- ordered Hf$_{0.375}$Zr$_{0.625}$Si (space group Pm): PET-MAD-S 1.6 (machine-learned potential) incompressibility 132 GPa
- Co$_{2}$SiO$_{4}$ (space group Fd$\bar{3}$m), biaxial ε$_{∥}$ = -1.5%, (001) plane: DFT-PBE (remark: doubtful) mean in-plane stress σ$_{∥}$ (positive = tensile) -5.240 GPa
- PtSn$_{4}$ (space group Ccce), (001) in-plane biaxial strain of -3.6%, no out-of-plane cell relaxation: DFT-PBE near-Fermi-level density of states (DOS, window half-width ≈ 0.2 eV) 0.298 states/eV per atom
- InGaSeTe (space group Ima2), biaxial ε$_{∥}$ = +1%, (001) plane: DFT-PBEsol volume 26.9 Å3/atom